DFT results

ordered Cd$_{0.25}$Hg$_{0.5}$Zn$_{0.25}$Te in I$\bar{4}$, -0.8% (001) biaxial strain
functional: WC
remark: doubtful: the gap is so narrow that the bands may be crossed or inverted
calculated E$_{g}$ (direct): 0.137 eV

Li3N in P6/mmm, +2.4% biaxial strain in the (0001) plane, other dimensions held
functional: GW (G₀W₀@PBE)
calculated E$_{g}$ (direct): 1.901 eV

Cl6 Fr2 Te1 in Fm$\bar{3}$m, +2.4% (110) biaxial strain
functional: HSE06
calculated E$_{g}$ (direct): 3.741 eV
median photon energy of the optical transitions: 8.928 eV

Bi1 Li1 O6 Sc2 in R3, -0.75% (0001) biaxial strain
functional: HSE06
calculated E$_{g}$ (direct): 4.076 eV
hole effective mass (harmonic mean over directions): 1.857 m_e
strain energy: 1.215 meV/atom
mean biaxial stress (tension positive): -2.201 GPa

Cr1 Se4 Te2 W2 in P3m1, +0.75% (0001) biaxial strain
functional: HSE06
calculated E$_{g}$ (direct): 1.138 eV

SrAl2S4 in I422
functional: HSE12s
calculated E$_{g}$ (direct): 5.042 eV

ordered Zn$_{0.5}$Mg$_{0.5}$Se in Pmc2$_{1}$
functional: r²SCAN
calculated E$_{g}$ (direct): 2.506 eV

In2 N4 Sc1 Y1 in I$\bar{4}$m2, with the lattice vectors of YScGa$_{2}$N$_{4}$
functional: r2SCANh
calculated E$_{g}$ (direct): 3.170 eV
median photon energy of the optical transitions: 7.211 eV